[PBE] Hf3Si3N8 in P-6: directionally averaged hole effective mass (harmonic mean) = 3.236 m_0